DFT results

hafnium zirconium carbide Hf3ZrC4 in Pm-3m | GGA-PBEsol | atomic volume 12.3 Å3/atom